compound, symmetry, case, functional, remark, result
amorphous InGaZnO4 with a low mass density of 5.24 g cm⁻³, -, "O atom (bonded to 1 In, 1 Ga and 1 Zn; 2.76 Å from the defect) at an O vacancy holding one H (charge +1; as H on metal; the missing O was bonded to 1 In, 2 Ga and 1 Zn; nearest metals Ga at 2.0 Å, Ga at 2.0 Å, Zn at 2.1 Å, In at 2.4 Å and Zn at 3.7 Å)", LAK on r2SCAN geometries, such values missed their lab check; a learned potential made the glass; the structure isn't a minimum in HSE06, ¹⁷O quadrupole coupling constant (C_Q) -2.41 MHz
CaPt5, P6/mmm, -, PBEsol + Boltzmann transport, the same calculation in r2SCAN missed its lab check, a-axis phonon-limited resistivity at 295 K 19.6 μΩ-cm; phonon-limited electrical resistivity along c at 295 K 12.4 μΩ-cm; directionally averaged electron-phonon resistivity at 295 K 16.4 μΩ-cm
*CH2CHCHCH2 → *CH2CHCCH2 + *H over Mo(110), -, -, optB88-vdW//rev-vdW-DF2, the same calculation in rev-vdW-DF2 missed its lab check, transition-state energy relative to the adsorbed reactant 0.38 eV; ETS relative to the gas-phase reactant -2.30 eV
"free-standing TiO2(100) (α-PbO2-type parent phase, Pbcn, No. 60, thickness of 5 cation layers)", -, "hkl relative to a 4.5 Å × 5.5 Å × 4.9 Å cell, unpassivated", r2SCAN+rVV10, not checked against measurements, average bond length in cation layer 1 from the surface (averaged over both surfaces) 1.863 Å; average bond length in cation layer 2 from the surface (averaged over both surfaces) 1.943 Å; average bond length in cation layer 3 from the surface (averaged over both surfaces) 1.944 Å
a-Al2O3 slab with 7.2 surface OH per nm², -, "reaction [C8H17S]* + MoO2Cl2 → Cl* + [C8H17S]MoO2Cl at a full inhibitor layer of 1-octanethiol (bound by OctSH + OH* → C8H17S* + H2O; 4.5 per nm²), less one molecule per cell,, supercell area of 1.11 nm²", HSE06-D3(BJ)//r2SCAN+rVV10, not checked against measurements; one patch of a glass that a learned potential made; the slab has a lower form, "ΔE, separated reactants → adsorbed products -1.05 eV; reaction energy including product desorption, relative to the separated reactants 0.39 eV"
gas-phase dissociative ionization e⁻ + Ir(acac) → Ir + acac⁺ (rearranged) + 2 e⁻, -, acac: acetylacetonato, PBE0-D3(BJ)//ωB97X-D3(BJ), "not checked against measurements; includes a large, rough spin-orbit shift", thermodynamic threshold (T = 0 K) 11.51 eV
reactant complex of the gas-phase oxidative addition Rh(C2H4)Cp + CH4 → RhH(C2H4)(CH3)Cp, -, multiplicity: singlet, r2SCAN-D4//ωB97X-D3(BJ), not checked against measurements, "H_rel (298 K, separated reactants as zero) -35.6 kJ mol⁻¹"
third transition state in the aqueous cleavage of the Si-N bond of Si(NH2)2F-NHSiH3 (a cluster model of silicon nitride) by water, -, "6 further explicit waters, in pure water, associative path; at this point: 2 H transfers", ωB97M-V/SMD//B3LYP-D4, -, Wiberg bond order (WBO) of the silicon–nitrogen bond to the leaving group 0.79; IAO partial charge of the central Si 1.81 e; q_IAO(leaving N) -1.18 e
the reaction Ti(Cp)* + H* → Ti* + CpH* on N/Ti-terminated TiN(100), -, -, harmonic transition-state theory on optB88-vdW//rev-vdW-DF2, the same calculation in rev-vdW-DF2 missed its lab check on barriers; a lower minimum lies just before the saddle, "log10 of the forward rate constant in s⁻¹ at 200 °C, per site at unit coverages -10.1; log10 of the forward rate constant in s⁻¹ at 300 °C, per site at unit coverages -6.1; log10 of the forward rate constant in s⁻¹ at 400 °C, per site at unit coverages -3.3"
Ti3B4, Immm, -, r2SCAN+SOC, not checked against measurements, "Sharvin conductance per unit area through the (111) plane 0.611 ×10¹⁵ S/m²; ballistic conductance per area, mean over all planes 0.535 ×10¹⁵ S/m²"
gaseous MoF2Cl4, -, name: tetrachlorodifluoromolybdenum, ωB97X-D3(BJ), -, center-to-ligand Mo-F separation 1.825 Å; center-to-ligand Mo-Cl separation 2.260 Å; min ∠Cl-Mo-Cl 90 degrees; widest angle at molybdenum between two Mo–Cl bonds 180 degrees; angle Cl-Mo-F 90 degrees; fluorine–molybdenum–fluorine angle 180 degrees
free pair of neutral lithium and chromium atoms, -, "b = 0 trajectory on the lowest electronic state found, as a function of relative translational energy", scalar-relativistic r2SCAN, not checked against measurements, distance of closest approach at 1000 eV 0.2573 Å; distance of closest approach at 3000 eV 0.1443 Å